DFT results

Task: estimate the PBE result for cubic perovskite KMnF3.
Answer: enthalpy of formation -2.6 eV atom⁻¹

Task: estimate the r2SCAN result for YBiCl6 [P-6].
Answer: enthalpy of formation -1.9 eV atom⁻¹

Q: What does r²SCAN+rVV10 give for CsKSe [P63/mmc]?
A: The enthalpy of formation is -1.3 eV atom⁻¹.

Task: estimate the r2SCAN result for KUTaO6 [P4/nmm].
Answer: enthalpy of formation -3.0 eV atom⁻¹

Task: estimate the r²SCAN+rVV10 result for Sr2SnCl6 [Immm].
Answer: enthalpy of formation -2.3 eV atom⁻¹

Task: estimate the r2SCAN result for anti-Ruddlesden-Popper Sr4Sb2O [I4/mmm].
Answer: enthalpy of formation -1.8 eV atom⁻¹

Task: estimate the r2SCAN result for CoFe2Se4 [C2/m].
Answer: enthalpy of formation -0.3 eV atom⁻¹

Q: What does r2SCAN give for LiTi2S4 [P-3m1]?
A: The enthalpy of formation is -1.6 eV atom⁻¹.

Task: estimate the r2SCAN result for LiHf2N2Cl2 [R-3m].
Answer: enthalpy of formation -1.8 eV atom⁻¹

Task: estimate the r²SCAN+rVV10 result for K2Na2SiSe4 [P-4].
Answer: enthalpy of formation -1.1 eV atom⁻¹

Q: What does r²SCAN+U give for Cl [Cmce] (spin polarisation off)?
A: The enthalpy of formation is -0.1 eV atom⁻¹.

Task: estimate the r²SCAN+rVV10 result for KTeO3 [Fm-3m].
Answer: enthalpy of formation -1.4 eV atom⁻¹

Q: What does PBE give for SrTa2O6 [Pbam]?
A: The enthalpy of formation is -3.0 eV atom⁻¹.

Task: estimate the r2SCAN result for KCu2F5 [I4/mmm].
Answer: enthalpy of formation -2.1 eV atom⁻¹

Task: estimate the r2SCAN result for Cr3Si [Pm-3n].
Answer: enthalpy of formation -0.2 eV atom⁻¹
Experimentally, Cr3Si (Pm-3n) has a formation enthalpy of -30 kcal/mol, or -0.325 eV/atom (298 K).

Task: estimate the r2SCAN result for ScRu4Si3 [P4/mmm].
Answer: enthalpy of formation -0.8 eV atom⁻¹

Task: estimate the r2SCAN result for LaP3O9 [C2221].
Answer: enthalpy of formation -2.7 eV atom⁻¹

Q: What does r2SCAN give for Eu3Be3AsP2 [P-62m]?
A: The enthalpy of formation is -0.9 eV atom⁻¹.

Task: estimate the r²SCAN+U result for Fe7(AsO4)6 [P-1].
Answer: enthalpy of formation -1.6 eV atom⁻¹

Task: estimate the r2SCAN result for OsO2 [P21/c].
Answer: enthalpy of formation -1.0 eV atom⁻¹
Measurements on OsO2 (tetragonal, P42/mnm) find a formation enthalpy of -294.6 kJ/mol (298 K).

Task: estimate the r²SCAN+U result for Cs4NiO5 [Cm].
Answer: enthalpy of formation -1.1 eV atom⁻¹

Q: What does r2SCAN give for Mn2CoAs [I41/amd]?
A: The enthalpy of formation is -0.3 eV atom⁻¹.

Task: estimate the PBE result for ScNiGa [Pnma].
Answer: enthalpy of formation -0.7 eV atom⁻¹

Task: estimate the PBE result for PdTaTe5 [Cmcm].
Answer: enthalpy of formation -0.3 eV atom⁻¹

Task: estimate the r²SCAN+U result for FeNbO4 [P2/c].
Answer: enthalpy of formation -2.5 eV atom⁻¹

Task: estimate the r2SCAN result for Ba6Tm2S9 [P-31c].
Answer: enthalpy of formation -2.4 eV atom⁻¹

Q: What does r2SCAN give for La2Co3Si [R-3m]?
A: The enthalpy of formation is -0.1 eV atom⁻¹.

Task: estimate the r2SCAN result for LiV2S4 [Pnnm].
Answer: enthalpy of formation -1.2 eV atom⁻¹

Q: What does r²SCANh give for Li2PdO2 [Immm]?
A: The enthalpy of formation is -1.5 eV atom⁻¹.

Task: estimate the PBE result for BiRe2O6 [C2/c].
Answer: enthalpy of formation -1.5 eV atom⁻¹

Task: estimate the PBEsol result for RbV3Sb5 [P6/mmm].
Answer: enthalpy of formation -0.3 eV atom⁻¹

Q: What does PBE give for TmPt2B [P6222]?
A: The enthalpy of formation is -1.0 eV atom⁻¹.